First-principles data

## TaN(100) (cubic, clean, distorted), surface Ta atom (bonded to 5 N, and to F and Mo of the adsorbate; 0.2 Å below the adsorbate-free surface's top heavy atom) beside reacted MoF6 (split into F5Mo (on N and Ta) and F (on Ta)), coverage 0.65 per nm²
r2SCAN+rVV10 results
remark: the thin slab distorts; the surface is metastable, as it has a lower form; other products may be lower
minimum Ta–N bond length: 2.11 Å
maximum Ta–N bond length: 2.47 Å
interatomic distance of the Ta-F bond (substrate to adsorbate): 1.96 Å
interatomic distance of the Ta-Mo bond (substrate to adsorbate): 2.54 Å